| Compound | Space group | System | Theory | Remark | Result |
|---|---|---|---|---|---|
| 4H-SiC | - | interstitial Fe, 4H polytype, charge -2, no free-carrier scattering, 1e20 defects/cm³, averaged over directions | PBEsol (partly with r²SCAN force constants) + T-matrix and Boltzmann transport | the same calculation in r2SCAN missed its lab check on dopants that give free carriers; the defect's scattering is probably a little low; from a small supercell, whose images affect the defect strongly | reduction in lattice thermal conductivity at 300 K 56 %; extra thermal resistivity at T = 300 K 3.1 m K/kW |
| alpha-quartz GeO$_2$ | P3$_1$21 | Sn substituting for Ge | DD-RSH-CAM | the carriers may be the host's own; a charge may not be stable | q$_{max}$ (stable charge states) 2 e |
| the gas-phase reaction HfCl3Br → HfCl2Br + Cl | - | - | a collision-limit estimate on CCSD(T)//PBE0-D3(BJ) | not checked against measurements | log10 of the upper limit to the high-pressure-limit rate constant (s⁻¹) at 200 °C -38.0; log10 of the upper limit to the high-pressure-limit rate constant (s⁻¹) at 300 °C -28.4; log10 of the upper limit to the high-pressure-limit rate constant (s⁻¹) at 400 °C -21.6 |
| reaction Hhfac* → hfac* + H* on Ru(0001) | - | Hhfac: hexafluoroacetylacetone (enol), hfac: hexafluoroacetylacetonate | r²SCAN+rVV10//rev-vdW-DF2 | not checked against measurements | reaction energy at infinite separation of the adsorbed species -0.55 eV |
| Si (Fd-3m) with N on 0.781% of the Si sites (3.9×10²⁰ cm⁻³) | - | periodic array of neutral dopants, at the undoped r2SCAN lattice, site symmetry 3m, no spin-orbit coupling | LAK on r²SCAN geometries | not checked against measurements; another form is close in energy, and other methods may prefer it | atom-projected weight of N at the conduction band edge E$_C$ 4.3 %; spin splitting at the bottom of the conduction band (E$_{minority}$ − E$_{majority}$) -0.104 eV |
| methylated amorphous SiO2 (a model of SiOCH), with 2.8 Si-CH3 and 1.4 OH per nm² | - | reaction O-[C3H9Si]* + Ru(acac)3 → O-Ru(acac)2* + [C3H9Si]acac (Ru(acac)3 = tris(acetylacetonato)ruthenium) at a full inhibitor layer of (dimethylamino)trimethylsilane (bound by SiMe3(NMe2) + H* → SiC3H9* + C2H7N; 0.7 per nm²), 1.45 nm² cell | rev-vdW-DF2//r²SCAN+rVV10 | not checked against measurements; a higher saddle may lie on the way; from a constrained structure, not a true saddle; one patch of a glass that a learned potential made; the slab may have a lower form | E$_{TS}$ relative to the separated reactants 1.87 eV |
| the gas-phase dissociation SnH2Cl2 → SnHCl2 + H | - | - | CCSD(T)//ωB97X-D3(BJ) | not checked against measurements | bond dissociation energy at 0 K 3.08 eV |
| V_O near the SiO$_2$/Si$_{0.75}$Ge$_{0.25}$(110) interface, Si$_{0.75}$Ge$_{0.25}$ strained to Si | - | 4.7 Å into the amorphous SiO2 from interface 2, at a site bonded to 2 Si | HSE | one site in one model; a metastable level; this method missed its lab check | trap energy E$_T$ − E$_V$ for the +2/+1 transition, with respect to the Si$_{0.75}$Ge$_{0.25}$ valence band 0.33 eV; energy from the +2/+1 defect transition level up to the Si$_{0.75}$Ge$_{0.25}$ CBM 0.56 eV; (+2/+1) charge transition level above the VBM of amorphous SiO$_2$ 4.19 eV; energy from the +2/+1 transition level up to the amorphous SiO$_2$ CBM 3.28 eV |